First-principles data

compound & symmetry & case & method & result \\
\hline
Ta₄Mo & R3̄m & - & PBEsol & elastic tensor component C33 333.6 GPa; elastic tensor component C44 78.60 GPa; direction-averaged ω_p 6.516 eV; in-plane Drude plasma frequency 6.660 eV; c-axis unscreened plasma energy 6.217 eV; ⟨ρλ⟩ (orientational average) 6.223 10⁻¹⁶ Ω m² \\
NaCaAt₃ & P6₃/mmc & pressurized to 2 GPa & LAK & theoretical lowest direct band-gap energy E_dir 1.867 eV \\
Li₃TaO₄ & C2/m & ε_biax = -3% in the (001) plane & PBEsol & strain energy 13.74 meV per atom; avg. in-plane stress (+ = tension) -7.932 GPa \\
Ti2P2TeSe & Imm2 & - & PBEsol & B_0 117 GPa \\
Pd₇Te & Fm3̄m & - & vdW-DF3-opt1 & E_f -0.1 eV per atom \\
Hf2Ta2CN3 & Pmmm & - & AM05 & density of states within about 0.2 eV of the Fermi energy 0.318 states/eV per atom \\
In4AsSb3 & P3m1 & - & HSE12+SOC & volume 33 Å3/atom \\
LuWN3 & P21/m & - & PBEsol & volume 15 Å3/atom \\